formula, system, theory, remark, initial-state O 1s binding energy relative to the average for oxygen in the defect-free film [eV], change in the atom's initial-state O 1s binding energy on introducing the defect [eV]
"InGaZnO₄ (amorphous, low density, 5.53 g/cm³)", "O atom (bonded to 1 In, 1 Ga and 1 Zn; to 2 In and 1 Zn without the defect; 1.89 Å from the defect) at an O vacancy (charge +2; the missing O was bonded to 2 In, 1 Ga and 1 Zn; nearest metals Ga at 2.0 Å, Zn at 2.0 Å, In at 2.2 Å, In at 2.7 Å and In at 2.8 Å)", r2SCAN, "not checked against measurements; a learned potential made the glass; without the cell's charged background, about 0.2 eV higher per unit of positive charge; with the core hole its sign may differ", 0.19, 0.40